First-principles data

Formula  Space group  Method  Remark  Formation energy from the elements [eV/atom]  measured
Ta2Mg4S9  P-3c1  MACE-MPA-0 (machine-learned potential)  -  -1.11  -
ordered Al0.5In0.5N  Cmmm  PET-OMat-S (machine-learned potential)  -  -0.33  -
Bi2RuFeO6  R3  GGA-PBEsol  doubtful: it includes the strain energy of another functional's geometry  -1.09  -
cobalt monoaluminide (CoAl)  R-3m  GGA-PBE  -  -0.25  CoAl (ξ): formation enthalpy = -110 kJ/mol
tetragonal LaOBiS2  -  PBE+D3(BJ)-ATM  -  -1.87  -
Mn2Ni4CdSi  R-3m  GGA-PBEsol  -  -0.17  -
aluminium antimonide (AlSb)  Pa-3  SevenNet-0 (machine-learned potential)  -  -0.07  AlSb (cubic, F-43m): formation enthalpy = -50.2 kJ/mol (298 K)
GeZnSn2O6  R3  GGA-PBEsol  -  -1.47  -
ordered SnS1.25Se0.25Te0.5  Cm  GGA-PBEsol  -  -0.31  -
Nb2TiC3  P-3m1  PET-MAD-S 1.6 (machine-learned potential)  -  -0.83  -
lutetium chromite (LuCrO3)  R-3c  GGA-PBEsol  doubtful: it includes the strain energy of another functional's geometry  -2.73  -
Zn4Mg2S3Te3  P3m1  GGA-PBEsol  -  -0.75  -
FeCo  Pm-3m  r²SCAN  -  -0.23  -
ThO2  Fm-3m  DFT-LDA  -  -4.34  formation enthalpy = -1226.4 kJ/mol (fluorite, 298 K, combustion calorimetry)
orthorhombic-I hafnium dioxide  -  GGA-PBEsol  -  -3.68  HfO2 (phase not stated): formation enthalpy = -1120 kJ/mol, or -3.87 eV/atom (298 K)
PtTaS4  P2/m  GGA-PBE  doubtful: it includes the strain energy of another functional's geometry  -0.61  -
Cs3Cl2I  P-6m2  GGA-PBE  -  -1.84  -
SnSi5  P3m1  r²SCAN  -  0.11  -
2H-carborundum  P6_3mc  r²SCAN  doubtful: it includes the strain energy of another functional's geometry  -0.35  SiC (phase not stated): formation enthalpy = -65.3 kJ/mol (298 K, marked uncertain)
ZrAl2SrO6  P4/mmm  GGA-PBE  -  -2.93  -
Ni3RuGeSi3  Pm  DFT-LDA  -  -0.56  -
Pt2VSi3  Pmc2_1  DFT-LDA  -  -0.69  -
AlInCdO4  R3m  GGA-PBE  doubtful: it includes the strain energy of another functional's geometry  -1.84  -
SiSSe  P3m1  DFT-LDA  -  -0.54  -
HfMgCu2O4  P-3m1  vdW-DF  doubtful: it includes the strain energy of another functional's geometry  -2.00  -
Pb8C7Ge  P3m1  DFT-LDA  doubtful: it includes the strain energy of another functional's geometry  1.39  -
Sn2CSi5  Cmm2  MACE-MPA-0 (machine-learned potential)  -  0.28  -
Al4NiCo3  R3  GGA-PBEsol  doubtful: it includes the strain energy of another functional's geometry  -0.47  -
ordered ScIn0.5Ga0.5O3  P-3m1  GGA-PBEsol  -  -2.54  -
InB3P4  Amm2  r²SCAN  doubtful: it includes the strain energy of another functional's geometry  0.38  -
ordered Hf0.5Zr0.5O2  P2_1/m  GGA-PBE  doubtful: it includes the strain energy of another functional's geometry  -3.48  -
AlScLa2O6  Pm  GGA-PBEsol  -  -3.42  -